Simulation summary

Within HSE06-D3(BJ)//r2SCAN+rVV10, the etch step *HfF4 + HF(g) → *HfF4-F + H (on 1 O), where F is shared with Hf (HF splitting its H-F bond) on a-HfO2 with 6.7 F/nm² (Hf site with initial d(Hf–O) = 1.96, 2.03, 2.03 Å and d(Hf–F) = 2.16, 2.18, 2.25, 2.43 Å, 1.19 nm² supercell) (remark: not checked against measurements; one patch of a glass that a learned potential made; one site of one small amorphous model; the surface is metastable, as it has a lower form) is found to have an adsorption energy E_ads prior to reaction, with negative values for exothermic adsorption of -1.06 eV.

Within HSE06-D3(BJ)//r2SCAN+rVV10 with a ωB97M-V cluster correction, the reaction O-H* + SiMe(NMe2)3 → O-SiMe(NMe2)2* + HNMe2 (first ligand exchange) on amorphous SiO2 with a surface OH density of 4.1 nm⁻² (1.45 nm² surface cell) (remark: not checked against measurements; one patch of a glass that a learned potential made) is found to have a binding energy of the reactant to the surface (negative if bound) of -1.38 eV, an E_rxn (non-interacting reactants to non-interacting products) of -1.53 eV, a ΔE (separated reactants → adsorbed products, before desorption) of -1.99 eV and a ΔE for desorption of the volatile product of 0.46 eV.

The etch step Cl(g) → Cl (on its neighbour Si), with the surface's C-Si (the named bond) parted (the first reaction of Cl• near the C-Si dimer bond of (*Si)2(*SiCl)CCl; C in place of the reacting Si atom) on silicon (100)-(2×1) with a single chlorine on each dimer atom (surface unit cell of 1.18 nm²) was studied in r2SCAN+rVV10 (remark: not checked against measurements; without the halogen atom's spin-orbit coupling), where its adsorption energy E_ads prior to reaction, with negative values for exothermic adsorption equals -0.30 eV.

Within HSE06-D3(BJ)//r2SCAN+rVV10, the reaction N-H* + Mn(EtCp)2 → N-Mn(EtCp)* + EtCpH (first ligand exchange) on β-Si3N4(0001) with 6.0 NH2 and 6.0 NH per nm² (1.50 nm² cell) (remark: not checked against measurements; the gas's spin state is unsure) is found to have an E_ads of the unreacted molecule (negative = bound) of -0.66 eV, a reaction energy with both reactants and products at infinite separation of 0.14 eV, an overall reaction energy at the best site found, separated reactants to separated products of -0.64 eV and a reaction energy ΔE, separated reactants → adsorbed products (before desorption) of -0.15 eV.

Within HSE06-D3(BJ)//r2SCAN+rVV10, the reaction O-H* + ZrCp(NMe2)3 → O-Zr(C5H5)(NMe2)2* + HNMe2 (first ligand exchange) on α-Al2O3(0001) surface, hydroxylated to 5.1 terminal OH nm⁻² and 5.1 bridging OH nm⁻² (surface cell area 1.37 nm²) (remark: not checked against measurements) is found to have an E_ads of the unreacted molecule (negative = bound) of -1.71 eV and an overall reaction energy at the best site found, separated reactants to separated products of -1.96 eV.

The etch step SF6(g) → 3 F (each on 1 Ta) + SF3 (near the surface, with no covalent bond to it), where the SF3 is held as a cation (SF6 breaking its S-F bond) on bare θ-TaN(0001), ending in Ta (0.89 nm² cell) was studied in rev-vdW-DF2//r2SCAN+rVV10 (remark: not checked against measurements; its electronic state is in doubt; the surface is metastable, as it has a lower form), where its adsorption energy E_ads prior to reaction, with negative values for exothermic adsorption equals -0.16 eV and its reaction energy from the separated reactants to the product equals -5.32 eV.

Within RPBE//r2SCAN+rVV10, the etch step *ZrF3 + HF(g) → *ZrF3-F + H (on 1 F) (HF splitting its H-F bond; once the site has reacted with 3 HF) on bare monoclinic ZrO2(001) (1.07 nm² cell) (remark: not checked against measurements; the surface is metastable, as it has a lower form) is found to have an adsorption energy ΔE_ads of the unreacted species (more negative = more strongly bound) of -0.38 eV and a lowest-energy-product ΔE for the same dissociation, from separated reactants, bonding may differ from the equation of 0.55 eV.

The reaction SiH2Cl2(g) + H* → SiH2Cl* + HCl(g) (exchange with a surface group; the molecule's Cl atom bonds to the surface group's H atom, and the rest of the molecule stays on the surface) at a surface In atom on H-terminated InN(0001) (three out of four top-layer atoms carry H, 1.30 nm² simulation cell) was studied in ωB97M-V//r2SCAN+rVV10 (remark: not checked against measurements), where its E_ads of the unreacted molecule (negative = bound) equals -0.76 eV.

Within r2SCAN+rVV10, the reaction N-Ga(NMe2)2* + NH3 → N-Ga(NH2)(NMe2)* + HNMe2 (co-reactant's ligand exchange; following N-H* + Ga(NMe2)3 → N-Ga(NMe2)2* + HNMe2; the grafted Ga is bonded to one NH and one NH2 of the surface) on GaN(10-10), with one NH2 on each top Ga and one H on each top N (0.99 nm² cell) (remark: not checked against measurements) is found to have a binding energy of the reactant to the surface (negative if bound) of -0.69 eV, an E_rxn (non-interacting reactants to non-interacting products) of 0.82 eV, a reaction energy ΔE at the best site sampled, with reactants and products at infinite separation of -0.03 eV, a ΔE (separated reactants → adsorbed products, before desorption) of -0.22 eV and a ΔE for desorption of the volatile product of 1.04 eV.

The reaction NH3(g) → NH2* + H* (dissociative adsorption; NH2 goes to the Ga atom and H to the As atom) at two bonded surface atoms (bare Ga and bare As) on bare GaAs(110) (surface cell area 1.35 nm²) was studied in HSE06-D3(BJ)//r2SCAN+rVV10 (remark: not checked against measurements), where its E_ads of the unreacted molecule (negative = bound) equals -1.35 eV and its reaction energy relative to the separated reactants equals -0.19 eV.

Within r2SCAN+rVV10, the etch step CH2F2(g) → CH2F (on 1 O) + F (on 2 In) (CH2F2 breaking its C-F bond) on clean bixbyite-type In2O3(111) (1.78 nm² supercell) (remark: not checked against measurements) is found to have an adsorption energy ΔE_ads of the unreacted species (more negative = more strongly bound) of -0.74 eV and a reaction energy from separated reactants to product of -2.26 eV.

Within RPBE//r2SCAN+rVV10, the reaction SiH2Cl2 → SiH2Cl* + Cl* (dissociative adsorption) on bare Cu(100) (1.01 nm² cell) (remark: not checked against measurements) is found to have an E_ads of the unreacted molecule (negative = bound) of 0.38 eV, a reaction energy relative to the separated reactants of -0.09 eV and a reaction energy at the most stable site found, from separated reactants to product of -0.26 eV.

Within HSE06-D3(BJ)//r2SCAN+rVV10, the reaction OH* + NH3 → NH2* + H2O (surface group's replacement) on hydroxylated rutile SnO2(110), with 4.7 terminal OH and 4.7 bridging OH per nm² (1.29 nm² cell) (remark: not checked against measurements; sensitive to the slab's thickness) is found to have an E_ads of the unreacted molecule (negative = bound) of -0.58 eV and a reaction energy ΔE, separated reactants → adsorbed products (before desorption) of -0.28 eV.

The reaction H2O(g) → OH* + H* (dissociative adsorption; OH goes to the In atom and H to the As atom) at two bonded surface atoms (bare In and bare As) on bare InAs(110) (surface cell area 1.57 nm²) was studied in rev-vdW-DF2//r2SCAN+rVV10 (remark: not checked against measurements), where its E_ads of the unreacted molecule (negative = bound) equals -0.73 eV and its reaction energy relative to the separated reactants equals 0.30 eV.

The ligand transfer F* + In(CH3)3 → CH3* + InF(CH3)2, which hands CH3 to a top Zr atom (originally bonded to 6 F) on (-111) crystal plane of beta-phase ZrF4, as a surface (surface unit cell of 1.80 nm²) was studied in ωB97M-V//r2SCAN+rVV10 (remark: not checked against measurements; a ligand has nearly transferred in the adsorbed state), where its adsorption energy E_ads prior to reaction, with negative values for exothermic adsorption equals -0.78 eV.

Within HSE06-D3(BJ)//r2SCAN+rVV10, the reaction O-In(acac)2* + H2O → O-In(OH)(acac)* + Hacac (co-reactant's ligand exchange; following O-H* + In(acac)3 → O-In(acac)2* + Hacac; the grafted In is bonded to one O and one OH of the surface) on hydroxylated wurtzite ZnO(0001) with 5.6 bridging OH/nm² (surface cell area 1.08 nm²) (remark: not checked against measurements; the polar slab has an unscreened field) is found to have an E_ads of the unreacted molecule (negative = bound) of -1.07 eV, a reaction energy with both reactants and products at infinite separation of 0.78 eV, an overall reaction energy at the best site found, separated reactants to separated products of 0.76 eV, a reaction energy ΔE, separated reactants → adsorbed products (before desorption) of -0.14 eV and an energy cost of desorbing the gaseous product from the surface of 0.92 eV.